## dissociation of Ir(cyclo[C(CHCH3)CHCHCHCH])(CHD)* into Ir(CHD)* and cyclo[C(CHCH3)CHCHCHCH]* on the Ir(111) surface, chd: 1,3-cyclohexadiene
rev-vdW-DF2 results
Ir–C distance in the transition state, breaking bond: 2.58 Å
ν_imag of the transition state (magnitude, slab frozen): 188 cm^-1
Q_ads^TS (Bader, net): 0.05 e
change in forward activation energy on including zero-point energy: 0.00 eV

## Ir(CH2CHCH)(CO)3* → Ir(CO)3* + CH2CHCH* on Al/Ir-terminated IrAl(110)
rev-vdW-DF2 results
Ir–C distance in the transition state, breaking bond: 3.44 Å
ν_imag of the transition state (magnitude, slab frozen): 10 cm^-1
Q_ads^TS (Bader, net): -2.00 e
change in forward activation energy on including zero-point energy: 0.00 eV